DFT results

| Crystal | Space group | Theory | Remark | Result |
|---|---|---|---|---|
| Sc2GaAl3N6 | P3m1 | PET-MAD-S 1.6 (machine-learned potential) | - | shear modulus (Hill average) 163.2 GPa; Young's modulus (Hill average) 397.1 GPa; elastic constant C11 493.1 GPa; elastic constant C12 132.7 GPa; elastic constant C13 75.26 GPa; elastic constant C33 550.2 GPa |
| ordered Sr0.5Ca0.5GeTe0.5S1.5 | Pm | GGA-PBEsol | - | shear modulus (Hill average) 20.24 GPa; Young's modulus (Hill average) 51.23 GPa; Poisson's ratio (Hill average) 0.265; longitudinal speed of sound in a polycrystal 3.901 km/s; transverse speed of sound in a polycrystal 2.205 km/s |
| CdAl2Te2Se2 | C2 | PET-OMat-S (machine-learned potential) | - | shear modulus (Hill average) 17.08 GPa; Young's modulus (Hill average) 42.90 GPa; Poisson's ratio (Hill average) 0.256; longitudinal speed of sound in a polycrystal 3.386 km/s; transverse speed of sound in a polycrystal 1.941 km/s; elastic Debye temperature 205.9 K |
| NaCaAsO4 | I-4 | SevenNet-0 (machine-learned potential) | - | shear modulus (Hill average) 12.89 GPa; Young's modulus (Hill average) 34.63 GPa; elastic constant C11 59.50 GPa; elastic constant C12 29.49 GPa; elastic constant C13 29.40 GPa; elastic constant C33 42.25 GPa |
| InNa2AsI6 | R3 | PET-OMAD-S (machine-learned potential) | - | shear modulus (Hill average) 5.20 GPa; Young's modulus (Hill average) 14.02 GPa; elastic constant C11 21.05 GPa; elastic constant C12 11.19 GPa; elastic constant C13 13.35 GPa; elastic constant C33 20.34 GPa |
| In5As2Sb3 | Imm2 | PET-OMAD-S (machine-learned potential) | - | shear modulus (Hill average) 21.94 GPa; Young's modulus (Hill average) 56.87 GPa; Poisson's ratio (Hill average) 0.296; Vickers hardness (empirical estimate) 3.313 GPa; longitudinal speed of sound in a polycrystal 3.655 km/s; transverse speed of sound in a polycrystal 1.968 km/s |
| SrGeSSe | P4/mmm | PET-MAD-S 1.6 (machine-learned potential) | - | shear modulus (Hill average) 34.33 GPa; Young's modulus (Hill average) 85.88 GPa; elastic constant C11 97.63 GPa; elastic constant C12 52.19 GPa; elastic constant C13 18.35 GPa; elastic constant C33 143.9 GPa |
| Ni2CoCa2 | C2/m | PET-OMat-S (machine-learned potential) | not the ground state | shear modulus (Hill average) 31.82 GPa; Young's modulus (Hill average) 81.64 GPa; highest zone-centre vibration of the computed cell 254.0 cm⁻¹; Poisson's ratio (Hill average) 0.283; longitudinal speed of sound in a polycrystal 4.747 km/s; transverse speed of sound in a polycrystal 2.612 km/s |